formula & space group & case & theory & largest atomic shift in the host crystal [Å] \\
\hline
Ba2CuTeO6 & I4/mmm, #139 & neutral interstitial O (O_i), 30-atom cell & DFT (PBEsol) & 0.586 \\
Ba$_{2}$SrPt$_{7}$B$_{2}$ & C2/m, No. 12 & neutral native boron interstitial, simulation box of 36 atoms & DFT (r2SCAN) & 0.535 \\
PdTeSe & P2$_{1}$/m, No. 11 & neutral native selenium interstitial, simulation box of 48 atoms & DFT (PBEsol) & 2.051 \\
SnGe3Te4 & Pm & neutral H interstitial, 32-atom cell & r²SCAN+rVV10 & 0.668 \\
TiSn3S6Se2 & P3m1 & neutral Li interstitial, 36-atom cell & r²SCAN+D3(BJ) & 0.292 \\
Mn$_{5}$B$_{3}$ & Fmmm, No. 69 & neutral boron vacancy (9-fold site), simulation box of 32 atoms & DFT (r2SCAN) & 0.067 \\
Ba$_{6}$RhPd$_{2}$Au & R3, No. 146 & neutral nitrogen interstitial defect, simulation box of 30 atoms & DFT (r2SCAN) & 0.382 \\
B$_{4}$N$_{3}$P & Amm2, No. 38 & neutral phosphorus on the boron site (next to 2 N), simulation box of 64 atoms & DFT (r2SCAN) & 0.369 \\
Ba3Zr2TiO9 & P-3m1 & neutral Ba interstitial, 30-atom cell & DFT (r2SCAN) & 1.310 \\
Rb$_{2}$TcF$_{6}$ & P$\bar{3}$m1, No. 164 & neutral lithium interstitial defect, simulation box of 27 atoms & DFT (PBEsol) & 0.154 \\
V$_{6}$IrAl & Pm$\bar{3}$, No. 200 & neutral hydrogen interstitial defect, simulation box of 32 atoms & DFT (r2SCAN) & 0.077 \\
RbScTe$_{2}$ & P6$_{3}$/mmc, No. 194 & neutral native rubidium interstitial, simulation box of 32 atoms & DFT (r2SCAN) & 1.063 \\
Zn3AsBr2I & Pm & neutral I interstitial, 28-atom cell & DFT (r2SCAN) & 2.372 \\
Mo$_{2}$Ir$_{3}$B$_{5}$ & Imm2, No. 44 & neutral carbon interstitial defect, simulation box of 50 atoms & DFT (r2SCAN) & 0.226 \\
Mg$_{2}$IrSi$_{2}$ & P4/mbm, No. 127 & neutral native iridium interstitial, simulation box of 40 atoms & DFT (PBEsol) & 1.963 \\
Ca$_{8}$As$_{5}$P & I$\bar{4}$, No. 82 & neutral native arsenic interstitial, simulation box of 28 atoms & DFT (r2SCAN) & 0.376 \\